Computed values

hybrid DFT (HSE06) predicts that ordered ScAgCuIn0.5Ga0.5 (#115) has a volume of 17.2 Å³/atom.
DFT (r2SCAN) gives CdHfN2 (I41/amd) a hole mass (harmonic mean over directions) of 0.592 m_e and a median energy of the optical transitions of 5.419 eV.